Simulation summary

PET-OMat-S (machine-learned potential) gives Sc8As3Se4 in C2/m a shear modulus (Hill average) of 44.24 GPa, a Young's modulus (Hill average) of 111.2 GPa and a Poisson's ratio (Hill average) of 0.257.
r2SCAN predicts that HfTiO4 (hafnium titanate) in I4_1md has a shear modulus (Hill average) of 108.9 GPa, a Young's modulus (Hill average) of 281.4 GPa, an energy of mixing from TiO2 and HfO2 in the P42/mnm structure of 22.61 meV/atom, a Poisson's ratio (Hill average) of 0.292, a longitudinal speed of sound in a polycrystal of 7.282 km/s and a transverse speed of sound in a polycrystal of 3.944 km/s.
PET-OMAD-S+D3(BJ) (machine-learned potential) gives InPS3Se in P1 a shear modulus (Hill average) of 13.56 GPa, a Young's modulus (Hill average) of 34.99 GPa and a Poisson's ratio (Hill average) of 0.290.
PET-OMat-S (machine-learned potential) gives MgHgGa2Al2S6Se2 in P1 a shear modulus (Hill average) of 21.32 GPa, a Young's modulus (Hill average) of 53.58 GPa, a highest zone-centre vibration of the computed cell of 439.6 cm⁻¹, an energy of mixing from HgGaAlS3Se and MgGaAlS3Se in the P1 structure of 0.082 meV/atom, a Poisson's ratio (Hill average) of 0.257 and a longitudinal speed of sound in a polycrystal of 4.140 km/s.
MACE-MPA-0 (machine-learned potential) predicts that PdIn2 in I4/mcm has a shear modulus (Hill average) of 25.15 GPa, a Young's modulus (Hill average) of 67.12 GPa, an elastic constant C11 of 104.5 GPa, an elastic constant C12 of 62.39 GPa, an elastic constant C13 of 44.84 GPa and an elastic constant C33 of 97.26 GPa.
PET-OMat-S (machine-learned potential) predicts that TiTa4Mn5 intermetallic in P4/mmm has a shear modulus (Hill average) of 95.55 GPa, a Young's modulus (Hill average) of 249.5 GPa, an elastic constant C11 of 402.8 GPa, an elastic constant C12 of 121.9 GPa, an elastic constant C13 of 119.0 GPa and an elastic constant C33 of 401.5 GPa.
PET-OMat-S (machine-learned potential) gives NbVCo2 intermetallic in P4/mmm a shear modulus (Hill average) of 68.73 GPa, a Young's modulus (Hill average) of 182.6 GPa, an elastic constant C11 of 248.6 GPa, an elastic constant C12 of 131.4 GPa, an elastic constant C13 of 139.5 GPa and an elastic constant C33 of 284.6 GPa.
SevenNet-l3i5+D3(BJ) (machine-learned potential) predicts that MgZn5STe4Se in Pm has a shear modulus (Hill average) of 17.73 GPa, a Young's modulus (Hill average) of 47.93 GPa, a highest zone-centre vibration of the computed cell of 327.6 cm⁻¹, an energy of mixing from MgZn5SSe5 and MgZn5STe5 in the Pm structure of 13.80 meV/atom, a Poisson's ratio (Hill average) of 0.351 and a longitudinal speed of sound in a polycrystal of 3.898 km/s.